Computed values

substitutional Si at the C site near the interface between SiO2 and the polar faces of 4H-SiC, within the 4H-SiC layer, 3.8 Å from its Si-polar (0001) face adjoining SiO2 at interface 1, site bonded to 4 Si / DFT-HSE06 (remark: one site in one model) / spin-only total magnetic moment of the supercell, charge state +1: 1 μ_B / minimum bond length at the Si atom (Si–Si bond), charge state +1: 2.175 angstrom / net atomic charge on the Si atom from IAO population analysis, charge state +1: -0.10 e / largest atomic Hirshfeld spin population, on Si, charge state +1: 0.23 μ_B
free-standing monolayer h-BN with a single B vacancy, in a periodic sheet of 71 atoms / HSE06-D3(BJ) on r2SCAN+rVV10 geometries / total spin moment M_s: 1 μ_B / size of the largest atomic moment that opposes the main one (in its PAW sphere): 0.57 μB / size of the largest atomic moment (in its PAW sphere): 0.62 μB / theoretical gap between the filled and empty levels at Γ: 2.17 eV